{"compound": "a-InGaZnO (In:Ga:Zn = 5:1:3)", "system": "In atom (bonded to 5 O at 2.05 to 2.41 Å), defect-free, melt-quenched sample 6", "method": "DFT-r2SCAN", "remark": "such values missed their lab check, which had only other elements; a learned potential made the glass", "C_Q (e²qQ/h) of ¹¹⁵In [MHz]": -246, "electric field gradient asymmetry parameter": 0.64}
{"compound": "amorphous SiO2 with 4.1 OH per nm²", "system": "Br atom (in AlBr; bonded to Al) of the adsorbed product of the step O-H* + O-AlBr2* → (O)2AlBr* + HBr (earlier: AlBr3 monomer binds at O-H and loses Br as HBr), coverage 0.69 per nm²", "method": "PBEsol ΔSCF on r2SCAN+rVV10 geometries", "remark": "not checked against measurements; one small patch, and a learned potential made the glass; the surface is metastable, as it has a lower form; the product may have lower forms", "E_B(Br 3d5/2) − E_B(Br 3d5/2, Br bonded to Al in AlBr3 gas) [eV]": -1.29}
{"compound": "rearranged amorphous HfO2 with F", "system": "recoil ejection of HfF from the surface, outward-normal kick to the whole HfF group incl. shared ligands, 4 Hf-O, 2 Hf-F and 1 F-Hf bonds to the surface, Hf 3.49 Å below the highest atom, 1.19 nm² cell, 0 K, one trajectory, 26.12 eV recoil, departing fragment = kicked atoms plus ligands that stayed on them, minus any that broke away", "method": "r2SCAN molecular dynamics", "remark": "a learned potential made the glass", "vertical rise of the escaping fragment at 231.98 fs [Å]": 6.53, "vertical rise of the escaping fragment at 260.64 fs [Å]": 7.01, "vertical rise of the escaping fragment at 292.29 fs [Å]": 7.50}
{"compound": "monoclinic Al7BN8", "space_group": "Cm", "system": "B-site Re (Re_{B}), alloy with ordered site occupancies", "method": "r2SCAN with HSE06 band edges", "remark": "a charge may not be stable", "most positive stable charge state [e]": 4}
{"compound": "c-In2O3", "system": "In-site Mg paired with In-site Mo (Mg_{In}–Mo_{In}), charge +1, spin 1/2, on the In site with 6 O at a mean 2.18 Å and the In site with 6 O at a mean 2.19 Å, about C1 symmetry, nucleus: Mo with 6 O at 1.81 to 2.20 Å, part of the defect and with the most spin", "method": "DD-PBE0 on HSE06 geometries", "local spin population from Voronoi analysis [electrons]": 0.815}
{"compound": "Co(iPr-amd)2 adsorbed on Si-terminated CoSi2(111) precovered with 4.0 I per nm²", "system": "1.49 nm² cell, iPr-amd: N,N'-diisopropylacetamidinate", "method": "optB88-vdW//rev-vdW-DF2", "remark": "the same calculation in rev-vdW-DF2 missed its lab check on clean surfaces; the clean surface was searched harder than the layer; it binds differently on the clean surface", "change in adsorption energy relative to the clean surface (positive = weaker binding) [eV]": 0.89}
{"compound": "cristobalite-like GeSe2", "space_group": "I-42d", "system": "Ge-site Pd (Pd_{Ge})", "method": "DD-RSH-CAM", "luminescence band width at 300 K for capture of a hole by the defect with charge -2 [eV]": 0.33}
{"compound": "polar orthorhombic (Pca21) Hf0.5Zr0.5O2 with La on 6.25% of the cation sites and Cl on 3.12% of the anion sites", "system": "stress-free, one quasi-random Hf15Zr15La2O62Cl2 cell, single domain, axis 1 the long one and 3 along the polarization as counted from fluorite", "method": "DFT-r2SCAN", "remark": "not checked against measurements", "piezoelectric modulus d33 [pm/V]": -2.0, "piezoelectric modulus d31 [pm/V]": -4.0, "piezoelectric modulus d32 [pm/V]": -3.3, "piezoelectric modulus d15 [pm/V]": -3.6, "piezoelectric modulus d24 [pm/V]": 8.4, "effective piezoelectric coefficient d33,f of a clamped film along c [pm/V]": -4.17}
{"compound": "a single Co adatom on Cu(100) with W in a quarter of its top layer", "method": "transition-state theory on r2SCAN+rVV10 with PBEsol's prefactor", "remark": "not checked against measurements; the adatom is metastable, as it's lower once it enters or rearranges the surface; the adatom is partly embedded, or the surface buckles under it; the added element's arrangement is assumed; the prefactor is assumed, and may be tenfold off", "exchange rate per path with a surface atom at 25 °C [s⁻¹]": 4.2, "exchange rate per path with a surface atom at 100 °C [s⁻¹]": 1100, "exchange rate per path with a surface atom at 250 °C [s⁻¹]": 600000, "exchange rate per path with a surface atom at 400 °C [s⁻¹]": 2e+07}
{"compound": "free-standing (0001) La2O3 slab (hexagonal, P-3m1) comprising 6 cation layers", "system": "bare surfaces, 2 × 2 lateral supercell, indices for lattice parameters 3.9, 3.9 and 6.1 Å", "method": "r2SCAN+rVV10", "remark": "not checked against measurements", "interlayer spacing between cation layers 1 and 2 (numbered from the surface, averaged over both faces) [Å]": 2.987, "interlayer spacing between cation layers 2 and 3 (numbered from the surface, averaged over both faces) [Å]": 3.099, "interlayer spacing between cation layers 3 and 4 (numbered from the surface, averaged over both faces) [Å]": 2.984}
{"compound": "SnSSe (Se-Sn-S from the bottom) on SnSe2 bilayer midway between AbC AbC and AbC BcA stacking", "system": "stacking notation starts at the bottom, capitals mark anions, common in-plane lattice imposed on the layers", "method": "r2SCAN+rVV10", "remark": "not checked against measurements", "E − E(AbC AbC) [meV per unit cell]": 22.45, "interlayer spacing d (between the facing atomic planes) [Å]": 3.310, "electrostatic potential difference (vacuum above minus vacuum below) [mV]": -299.7}
{"compound": "the reaction SiH3N(CH3)2* → N(CH3)2* + SiH3* on Si-terminated PtSi(011) (axes b < a < c) precovered with 3.8 N(CH3)2 per nm²", "system": "1.58 nm² cell", "method": "harmonic transition-state theory on r2SCAN+rVV10//rev-vdW-DF2", "remark": "the same calculation in rev-vdW-DF2 missed its lab check on clean surfaces' barriers; may be too fast, as any rise to the separated fragments isn't counted", "log10(k_1/s⁻¹), forward step, T = 200 °C": 7.9, "log10(k_1/s⁻¹), forward step, T = 300 °C": 8.8, "log10(k_1/s⁻¹), forward step, T = 400 °C": 9.4}
{"compound": "β-Si3N4(0001) with 6.0 NH2 and 6.0 NH per nm²", "system": "reaction Al-N-H* + AlCl3 → Al-N-AlCl2* + HCl (next cycle's ligand exchange; following N-H* + AlMe3 → N-AlMe2* + CH4 and then N-AlMe2* + NH3 → N-AlMe(NH2)* + CH4 and then N-AlMe(NH2)* + NH3 → N-Al(NH2)2* + CH4; the grafted Al is bonded to one N and two NH2 of the surface), 1.50 nm² cell", "method": "transition-state theory on r2SCAN+rVV10", "remark": "this method missed its lab check on barriers; the products lie above the transition state", "log10 of the first-order rate constant in s⁻¹ for barrier crossing from the adsorbed state at 100 °C": 1.5, "log10 of the first-order rate constant in s⁻¹ for barrier crossing from the adsorbed state at 200 °C": 3.8, "log10 of the first-order rate constant in s⁻¹ for barrier crossing from the adsorbed state at 300 °C": 5.3, "log10 of the first-order rate constant in s⁻¹ for barrier crossing from the adsorbed state at 400 °C": 6.3}
{"compound": "bare 4H-SiC(11-20)", "system": "recoil ejection of C from the surface, T = 0 K, cell area A = 1.07 nm², E_recoil = 17.77 eV, outward and ⊥ surface, C bound to 4 substrate Si atoms, height −1.56 Å relative to the topmost atom, single trajectory", "method": "r2SCAN molecular dynamics", "normal component of the C kinetic energy after 37.7 fs [eV]": 2.48, "normal component of the C kinetic energy after 45.92 fs [eV]": 1.53, "normal component of the C kinetic energy after 58.26 fs [eV]": 0.84, "normal component of the C kinetic energy after 72.76 fs [eV]": 0.64}
{"compound": "InGaZnO4:Pb (R3m) at a doping concentration of 7.7×10²⁰ cm⁻³ (6.25% of Ga replaced)", "system": "Ga and Zn segregated into different layers, q = 0 dopants in a periodic supercell, cell fixed at the host r2SCAN lattice, dopant site 3m", "method": "DFT-r2SCAN", "remark": "not checked against measurements", "average Pb nearest-neighbor distance [Å]": 2.186, "minimum nearest-neighbor bond length d_min of Pb [Å]": 2.173, "longest bond length around Pb [Å]": 2.223, "Pb off-center displacement [Å]": 0.06, "total magnetic moment per dopant [μB]": 0.93, "mean bond distance between the atom to be replaced and its first neighbours in the perfect host crystal [Å]": 1.932}
{"compound": "rearranged form of fluorinated rutile TiO2(110), with terminal F and bridging F", "system": "recoil ejection of F from the surface, single trajectory, topmost F bonded to 1 surface Ti atom and given 6.419 eV of kinetic energy along the outward normal, 1.15 nm² supercell, T = 0 K", "method": "r2SCAN molecular dynamics", "normal component of the F kinetic energy after 7.01 fs [eV]": 4.73, "normal component of the F kinetic energy after 15.67 fs [eV]": 2.83, "normal component of the F kinetic energy after 26.98 fs [eV]": 1.63, "normal component of the F kinetic energy after 38.99 fs [eV]": 1.08, "normal component of the F kinetic energy after 56.27 fs [eV]": 0.80}
{"compound": "amorphous InGaO_x (In/Ga = 1/2)", "system": "Ga atom (bonded to 4 O at 1.83 to 1.87 Å), defect-free, melt-quenched sample 5", "method": "HSE06 on r2SCAN geometries", "remark": "such values missed their lab check; a learned potential made the glass", "NQCC C_Q for Ga-71 [MHz]": 27.0}
{"compound": "V2AlC", "space_group": "P63/mmc", "system": "Cl trapped at a vacancy of Al", "method": "r2SCAN+rVV10 on rescaled r2SCAN geometries", "remark": "not checked against measurements", "log10 of the vacancy concentration per host atom required to trap 50% of the Cl at 100 °C": -53.1, "log10 of the vacancy concentration per host atom required to trap 50% of the Cl at 400 °C": -29.9, "log10 of the vacancy concentration per host atom required to trap 50% of the Cl at 800 °C": -19.2}
{"compound": "normal Zr-O bond at the orthorhombic Hf0.5Zr0.5O2(100)/amorphous SiO2 interface", "system": "0.6 Å into the orthorhombic Hf0.5Zr0.5O2 from interface 1, total charge 0, reaction: Zr-O + H2 → Zr-H + H-O", "method": "r2SCAN+rVV10", "remark": "one path at one site in one model; not checked against measurements", "initial-state energy relative to the isolated neutral site and gas-phase H2 [eV]": -0.01, "ΔE_TS vs. neutral site + H2(g) [eV]": 1.62, "final-state energy, E_FS, with the bare neutral site and H2 in the gas phase as the energy zero [eV]": 0.84}
{"compound": "breaking of the Si–O bond by an aqueous H2F3⁻ ion in a Si(NH2)2(OH)-OSiH3 cluster representing silicon oxynitride", "system": "microsolvated by 3 extra waters, 1 mol/L etchant, associative route, not the most favorable path found", "method": "LC-ωPBE-D3(BJ)/SMD//B3LYP-D4", "remark": "this method missed its lab check", "Gibbs free energy of activation ΔG‡ at 25 °C for the greatest climb from the reactants or any previously reached minimum [kJ mol⁻¹]": 99.0}
{"compound": "CuAu-I ordered In0.5Ga0.5As", "system": "Ga-site Ta (Ta_{Ga}), net charge +2 e, In/Ga ordering on alternate (001) planes, unlike the near-random real alloy", "method": "DFT-r2SCAN", "remark": "such values missed their lab check; one k-point can split like atoms by about 0.3 eV", "initial-state As 3d core-level binding-energy shift relative to the perfect crystal, averaged over 4 atoms 2.5 Å from the defect center [eV]": 0.49}
{"compound": "tetragonal GeO2", "system": "Ge-site Tc (Tc_{Ge}), charge +1, spin 1, about C2h symmetry, nucleus: Tc with 6 O at 1.91 to 1.94 Å, part of the defect and with the most spin", "method": "DFT-HSE06", "remark": "transition-metal guests' couplings missed their lab check; the ground state is unsure; the orbital term is left out, and may be large", "smallest-magnitude principal value of the ⁹⁹Tc hyperfine tensor [MHz]": -173, "intermediate-magnitude principal value of the ⁹⁹Tc hyperfine tensor [MHz]": -343, "principal value of A(⁹⁹Tc) largest in magnitude [MHz]": -361, "core-polarization correction to a_iso(⁹⁹Tc) [MHz]": -81.3}
{"compound": "gaseous CF3CHF", "system": "name: 1,2,2,2-tetrafluoroethyl radical", "method": "binary-encounter-Bethe (BEB) theory on G0W0 levels//ωB97X-D3(BJ)", "remark": "not checked against measurements", "total cross section for ionization by electron impact at 100 eV [Å²]": 8.09, "total cross section for ionization by electron impact at 200 eV [Å²]": 7.44, "total cross section for ionization by electron impact at 500 eV [Å²]": 4.93, "total cross section for ionization by electron impact at 1000 eV [Å²]": 3.14}
{"compound": "Al(N(CH3)2)2(Me-amd)(ad) → Al(N(CH3)2)(Me-amd)(ad) + N(CH3)2(ad) (RuAl(110) slab, Al/Ru termination)", "system": "Me-amd: N,N'-dimethylacetamidinate", "method": "harmonic transition-state theory on r2SCAN+rVV10//rev-vdW-DF2", "remark": "the same calculation in rev-vdW-DF2 missed its lab check on barriers; the slab's lower magnetic state isn't used", "log10(k_1/s⁻¹), forward step, T = 200 °C": 8.0, "log10(k_1/s⁻¹), forward step, T = 300 °C": 8.9, "log10(k_1/s⁻¹), forward step, T = 400 °C": 9.4, "log10(k_rev/s⁻¹) at 300 °C, per site at unit coverages": 4.0, "log10 of the probability of reaction per surface impingement from the gas at 300 °C": 0.0}
{"compound": "polar orthorhombic (Pca21) HfO2 with Gd on 6.25% of the cation sites and compensating vacancies on 1.56% of the O sites", "system": "(001) film at -2% biaxial strain, one quasi-random Hf30Gd2O63 cell, uniform polarization reversal through the tetragonal structure", "method": "r2SCAN+rVV10", "remark": "not checked against measurements", "energy barrier for polarization reversal [meV per formula unit]": 65.1, "energy of the switched state relative to the initial state, with the dopant sites unchanged [meV per formula unit]": 27.7, "c-axis spontaneous polarization, half the polarization change on switching [μC cm⁻²]": 54.4}
{"compound": "a 2-atom Nb cluster on bare cubic TaN(100), distorted", "system": "lowest form found, unreacted with the surface", "method": "RPBE", "remark": "the same calculation in r2SCAN+rVV10 missed its lab check; rests on an intact structure that is metastable against reacting with the surface; a soft, vacancy-free slab, unlike the real crystal", "energy per atom to break the cluster up completely into isolated adatoms on the surface [eV]": 0.90, "detachment energy of one atom to an isolated adatom [eV]": 1.79}
{"compound": "bimolecular surface reaction of Al(CH3)2 and MoO2I2 adsorbates to Al(CH3)2I and MoO2I adsorbates on the (111) face of molybdenum", "method": "harmonic transition-state theory on rev-vdW-DF2", "remark": "this method missed its lab check on barriers; a bond is so stretched that an adsorbate may be little more than its pieces; the barrier may be far too high, as the path may not begin at the reactant's lowest pose; the path's real top is probably higher; only an estimate, as no saddle converged", "log10 of the forward rate constant in site⁻¹ s⁻¹ at 200 °C and unit coverages": -4.2, "log10 of the forward rate constant in site⁻¹ s⁻¹ at 300 °C and unit coverages": -1.4, "log10 of the forward rate constant in site⁻¹ s⁻¹ at 400 °C and unit coverages": 0.7}
{"compound": "glassy Ga2O3", "system": "O atom (bonded to 4 Ga; 3.52 Å from the defect) at an O vacancy holding one H (charge -1; as H on metal; the missing O was bonded to 3 Ga; nearest metals Ga at 1.7 Å, Ga at 1.7 Å, Ga at 2.0 Å, Ga at 3.3 Å and Ga at 3.3 Å)", "method": "DFT-r2SCAN", "remark": "not checked against measurements; a learned potential made the glass; metals trap two of the electrons; without the cell's charged background, about 0.2 eV higher per unit of positive charge; with the core hole its sign may differ", "initial-state chemical shift of the O 1s binding energy from its mean in the defect-free film [eV]": 0.17, "initial-state O 1s core-level binding energy shift relative to the same atom in the defect-free structure [eV]": -0.12}
{"compound": "bare AlN(10-10)", "system": "C atom (bonded to 2 H, N and C; C-N 1.51 Å, C-C 1.52 Å) of intact adsorbed Hf(NEtMe)4, coverage 0.59 per nm²", "method": "HSE06 ΔSCF on r2SCAN+rVV10 geometries", "remark": "its lab check passed, but had no case like this; partly dissociated, with a bond stretched by over 18%; at best metastable, as a reacted form is lower", "C 1s core-level binding energy (CLBE, from the surface's pre-adsorption vacuum level, aligned to one measured peak) [eV]": 290.24}
{"compound": "ordered Hf0.5Zr0.5O2", "space_group": "Pc", "system": "Hf-site Ga paired with Hf-site W (Ga_{Hf}–W_{Hf}), polar orthorhombic phase, Hf and Zr in alternate (001) planes, charge 0, spin 1/2, about C1 symmetry, nucleus: O with 1 W at 1.94 Å, 1 Hf at 2.22 Å and 1 Zr at 2.22 Å, 1.94 Å from the atom with the most spin", "method": "DFT-HSE06", "¹⁷O A_iso [MHz]": 0.16, "¹⁷O dipolar hyperfine coupling T (A∥ = a_iso + 2T) [MHz]": -9.08, "electric quadrupole interaction constant eQV_zz/h of O-17 [MHz]": 3.82, "asymmetry parameter η": 0.27, "local spin population from Voronoi analysis [electrons]": 0.061, "p-orbital spin population in the atom's PAW sphere [electrons]": 0.025}
{"compound": "a-InGaZnO (In:Ga:Zn = 2:1:3)", "system": "O atom (neighbours Zn at 1.93 Å (which has 4 O), Zn at 1.95 Å (5 O), In at 2.05 Å (5 O)), sample 4, generated by quenching, no defect introduced, smeared by 1 eV, energy axis anchored to the peak position measured for ZnO", "method": "LAK with a full core hole on r2SCAN geometries", "remark": "such values missed their lab check; a learned potential made the glass", "leading-edge position of the O K-edge XAS at σ_abs = 0.25 Mb [eV]": 531.51, "intensity-weighted mean energy of the O K-edge absorption (528–548 eV) [eV]": 538.21, "X-ray absorption peak energy E_p (O K edge, 1st of 2 peaks) [eV]": 534.6, "O K-edge XAS peak position (peak 2 of 2) [eV]": 536.8}
{"compound": "H3PO4-aided Si-O hydrolysis step in aqueous etching of Zr silicate (cluster model SiF3-OZr(OH)3)", "system": "microsolvated by 3 extra waters, 1 mol/L etchant, associative route, not the most favorable path found", "method": "ωB97M-V/SMD//B3LYP-D4", "remark": "this method missed its lab check; the metal has fewer neighbors than in many solids, so may react far more easily than its film; the metal may hold too few waters; forms with a further bridge, which can be much lower, were left out", "Gibbs free energy of activation ΔG‡ at 25 °C for the greatest climb from the reactants or any previously reached minimum [kJ mol⁻¹]": 50.1}